Ti5MoCo4 (No. 123) by MACE-MPA-0 (machine-learned potential) → volume 13.7 Å³ per atom